| Compound | Space group | Functional | ΔEf [eV per atom] |
|---|---|---|---|
| AuZn2 | Cmcm, no. 63 | r2SCAN meta-GGA | -0.2 |
| C15H10BF2NO | P-1, no. 2 | r²SCAN+rVV10 | -0.4 |
| K2O4Ru | Pnma, no. 62 | r2SCAN meta-GGA | -1.5 |
| Ba2CuFO2 | R-3m, no. 166 | r2SCAN meta-GGA | -2.6 |
| C8H16N2O3 | P-1, no. 2 | r²SCAN+rVV10 | -0.4 |
| ordered Ni3Sn0.75Si0.25 | P4/mmm, no. 123 | r2SCAN meta-GGA | -0.2 |
| La2Ni2Ag | P4/mbm | r2SCAN meta-GGA | -0.3 |
| Sc2NiRu5B2 | P4/mbm | r2SCAN meta-GGA | -0.5 |
| KLuNiO3 | Cmcm, no. 63 | r²SCAN+U | -2.3 |
| Cu4La3Si4 | Immm, no. 71 | r2SCAN meta-GGA | -0.7 |
| CoY2Zr | Pnma, no. 62 | r2SCAN meta-GGA | 0.0 |
| AlCr5Mn6 | Cmmm, no. 65 | r2SCAN meta-GGA | 0.0 |
| FeMn | Cm, no. 8 | r2SCAN meta-GGA | 0.1 |
| AlB3Nb | Cmcm, no. 63 | r2SCAN meta-GGA | -0.4 |
| MoRu2V8 | C2/m, no. 12 | r2SCAN meta-GGA | -0.3 |
| K3NaBe2H8 | P-3m1 | r2SCAN meta-GGA | -0.4 |